[r2SCAN meta-GGA] Cu2Ru2O5 (P4/mmm): highest magnetic moment on any atom = 1.00 μB, J_s = 0.00 T, magnitude of the spin polarisation P at the Fermi energy = 0.00 %, energy advantage of parallel spin alignment over the best alternative arrangement = -61 meV per magnetic atom
[HSEsol] RbPaS3 (Pm-3m): calculated smallest valence-to-conduction band separation at the same k-point = 2.16 eV, calculated electronic band gap E_g with SOC included = 1.93 eV, density ρ = 4.88 g/cc, energy above the convex hull of competing phases = 16 meV per atom
[r2SCAN meta-GGA] Ga5Ge3 (C2/m): volume = 21 Å³ per atom
[r2SCAN+U] Ca4TiO5 (R-3m): volume = 13 Å³ per atom
[r2SCAN meta-GGA] tricobalt tetraselenide (Cmce): E_form = -0.2 eV/atom [observed: Co0.75Se (alloy, γ): formation enthalpy -71.4 kJ/mol (873 K result recalculated to 298 K with estimated heat capacity, isopiestic vapour pressure)]
[r2SCAN meta-GGA] Ti3N2 (R-3c): G = 143 GPa, Young's modulus E = 359 GPa
[r2SCAN+rVV10] HfTiSbSe6 (P21/m) (remark: the magnetic order is undecided): highest magnetic moment on any atom = 0.11 μB, J_s = 0.00 T, magnitude of the spin polarisation P at the Fermi energy = 23 %, energy advantage of parallel spin alignment over the best alternative arrangement = 1 meV per magnetic atom
[r2SCAN+rVV10] FeTe4 (C2/m): magnetic moment per atom = 0.4 μB/atom
[r2SCAN meta-GGA] Ti4Cu9Zn3 (Pm-3m): E_form = -0.2 eV/atom
[r2SCAN meta-GGA] ZrTi2Fe2Rh3Sn3 (Imm2): volume = 17 Å³ per atom
[r2SCAN+rVV10] CoAgAs (P21/c): E_form = -0.1 eV/atom
[r2SCAN meta-GGA] SrN2 (I4/mmm): G = 38 GPa, Young's modulus E = 97 GPa
[r2SCAN meta-GGA] Sc3Ag (I4/mcm): volume = 22 Å³ per atom
[HSE06 hybrid DFT] LaNdMn2As2Te2 (P21/m) (remark: 4f levels left out): calculated smallest valence-to-conduction band separation at the same k-point = 0.74 eV, calculated electronic band gap E_g with SOC included = 0.59 eV
[r2SCAN meta-GGA] Fe6Zn (R-3m): magnetic moment per atom = 2.3 μB/atom
[r2SCAN meta-GGA] SrNb2 (Cmcm): magnetic moment per atom = 0.0 μB/atom